Computed values

| Crystal | Case | Method | Remark | Result |
|---|---|---|---|---|
| free-standing (010) slab of nonpolar orthorhombic (Pbcn) ZrO2 with 6 cation layers | hkl in the 5.0 × 5.6 × 5.2 Å cell setting, 2 H2O/26 Å² adsorbed on each face | one-shot HSE06 on r²SCAN+rVV10 orbitals and geometries | not checked against measurements; the Pbcn crystal isn't quite a minimum; it may have no barrier to the lower form; sensitive to the arrangement of H; only metastable; the k-mesh can miss a band edge | ionisation potential averaged over the two faces 7.08 eV; mean electron affinity of the two faces 0.94 eV; calculated energy band gap (counting any surface states) 6.14 eV |
| vacuum-separated Hf0.5Zr0.5O2 (001) slab containing 6 cation planes and constructed from the antipolar orthorhombic structure (space group Pbca) | indices relative to a 10.0 × 5.2 × 5.1 Å cell, Hf and Zr ordered in alternate planes, without passivation, 2 Y_Hf and 1 O vacancy per 53 Å² cell, dopants in the slab's central layers | one-shot HSE06 on r²SCAN+rVV10 orbitals and geometries | not checked against measurements; the k-mesh can miss a band edge | IE (higher-E_vac face) 7.81 eV; ionization energy (IE) on the side with the lower vacuum energy 7.32 eV; electron affinity χ on the side with the higher vacuum level 2.79 eV; electron affinity (EA) on the lower-vacuum-level side 2.30 eV; calculated energy band gap (counting any surface states) 5.02 eV |
| a free-standing (101) film of 6 cation layers cut from tetragonal (P42/nmc) HfO2 | indexed on a 3.6 × 3.6 × 5.2 Å cell, with 2 H2O taken up on each face, doped with 2 Y for Hf and 1 O vacancy per 45 Å² cell, dopants in the middle layers | r²SCAN+rVV10 | not checked against measurements; the doped film is only metastable; sensitive to the arrangement of H; the k-mesh can miss a band edge | ionization energy of the face with the higher pre-doping vacuum level 6.94 eV; ionization potential, face with the lower vacuum level before doping 5.97 eV; χ at the face whose vacuum level was higher before doping 3.07 eV; EA, face with the lower undoped vacuum level 2.10 eV; calculated energy band gap (counting any surface states) 3.87 eV |
| substrate-free HfO2 film with a thickness of 6 cation layers, cut parallel to the (001) plane of the polar Pca21 crystal | bulk polarization along c, both surfaces with 2 H2O adsorbed apiece per 26 Å² cell, surface polarity assigned as cleaved | one-shot HSE06 on r²SCAN+rVV10 orbitals and geometries | not checked against measurements; the film left that phase as it relaxed, and what it became depends on the search; sensitive to the arrangement of H; the k-mesh can miss a band edge | ionisation energy of the positively polarised face 5.63 eV; IP on the negative side of the polarization 6.08 eV |
| unsupported (010) nanosheet comprising 6 cationic layers of m-Hf0.5Zr0.5O2 (P21/c) | Hf and Zr ordered on alternate planes, each surface having 1 × (2 N in place of 3 O) per 27 Å² | one-shot HSE06 on r²SCAN+rVV10 orbitals and geometries | not checked against measurements; the k-mesh can miss a band edge | IE (higher-E_vac face) 6.16 eV; electron affinity χ on the side with the higher vacuum level 2.59 eV; calculated energy band gap (counting any surface states) 3.58 eV |
| a free-standing (001) film of 6 cation layers cut from monoclinic (P21/c) ZrO2 | 2×1 cell, bare, doped with 1 Zn for Zr and 1 O vacancy per 54 Å² cell, dopants in the outermost cation layer | r²SCAN+rVV10 | not checked against measurements; the k-mesh can miss a band edge | IP (surface near the dopants) 7.20 eV; ionization potential on the side away from the dopants 7.78 eV; electron affinity Eea of the film face nearer the dopant atoms 3.24 eV; electron affinity (EA) at the face farther from the dopants 3.82 eV; calculated energy band gap (counting any surface states) 3.96 eV |
| substrate-free ZrO2 film with a thickness of 6 cation layers, cut parallel to the (001) plane of the polar Pca21 crystal | polar c axis, 1×2 cell, 2 OH⁻ on the P+ face and 2 H⁺ on the P− face, 2 Gd_Zr + 1 V_O per 53 Å² cell, Gd in the outermost cation layer of the P− face | r²SCAN+rVV10 | not checked against measurements; includes a lasting rearrangement of the host; sensitive to the arrangement of H; the k-mesh can miss a band edge; 4f levels left out | ionisation energy of the positively polarised face 6.64 eV; IP on the negative side of the polarization 6.54 eV; electron affinity of the positive polar surface 2.65 eV; Eea (negatively polarised face) 2.56 eV; calculated energy band gap (counting any surface states) 3.99 eV |
| unsupported (001) nanosheet comprising 6 cationic layers of m-ZrO2 (P21/c) | unpassivated slab, 2×1 in-plane supercell, 1 Ti in place of Zr per 54 Å², dopants in the outermost cation plane | one-shot HSE06 on r²SCAN+rVV10 orbitals and geometries | not checked against measurements; the k-mesh can miss a band edge | IP (surface near the dopants) 8.77 eV; ionization potential on the side away from the dopants 8.86 eV; electron affinity Eea of the film face nearer the dopant atoms 3.25 eV; electron affinity (EA) at the face farther from the dopants 3.34 eV; calculated energy band gap (counting any surface states) 5.53 eV |